Simulation summary

| crystal | space group | functional | remark | energy of mixing from Zn2SnGeN4 and Zn2SnSiN4 in the Pmn21 structure [meV/atom] |
|---|---|---|---|---|
| Sn2Zn4SiGeN8 | No. 6 | DFT-LDA | doubtful: it includes the strain energy of another functional's geometry | 2.401 |